DFT results

In the lab, Ti5Si3 (P63/mcm) shows a work function of 3.71 eV. Within optB88-vdW//rev-vdW-DF2, pentatitanium trisilicide(10-10) surface (space group P6_3/mcm) (outer planes as cut: Ti2/Ti2/Si2/Si2 at depths of 0.0/0.5/0.9/2.3 Å) (remark: not checked against measurements) is found to have an E_vac − EF of 3.91 eV.